Calculated properties

rev-vdW-DF2 predicts that the elementary step HCl* + O* → OH* + Cl* on tetragonal MoSi2(112) with Si termination (remark: the surface itself rearranges) has a Cl-H distance in the transition state (breaking bond) of 1.46 Å, a H-O distance in the transition state (forming bond) of 1.37 Å, a magnitude of the transition state's imaginary frequency (rigid slab) of 200 cm-1, a net Bader charge on the adsorbate in the transition state of -1.61 e and a zero-point correction to the forward barrier of -0.03 eV.

rev-vdW-DF2 gives Cl–H bond scission in adsorbed HCl to give adatoms on nitrogen-precovered Rh(111) (6.0 N atoms/nm²) (1.01 nm² cell) (remark: the layer has a lower arrangement that the search missed; the layer rearranges into a lower form than its reference) a Cl-H distance in the transition state (breaking bond) of 1.59 Å, a magnitude of the transition state's imaginary frequency (rigid slab) of 397 cm-1, a net Bader charge on the adsorbate in the transition state of -0.11 e and a zero-point correction to the forward barrier of -0.12 eV.

rev-vdW-DF2 predicts that the decomposition of adsorbed HCl to Cl and H adatoms over Ru/Si-terminated RuSi(110) (CsCl prototype) has a Cl-H distance in the transition state (breaking bond) of 1.51 Å, a magnitude of the transition state's imaginary frequency (rigid slab) of 477 cm-1, a net Bader charge on the adsorbate in the transition state of -0.18 e and a zero-point correction to the forward barrier of -0.11 eV.

rev-vdW-DF2 gives HCl* dissociation to Cl* and H* on the Cu(111) surface a Cl-H distance in the transition state (breaking bond) of 1.61 Å, a magnitude of the transition state's imaginary frequency (rigid slab) of 695 cm-1, a net Bader charge on the adsorbate in the transition state of -0.32 e and a zero-point correction to the forward barrier of -0.10 eV.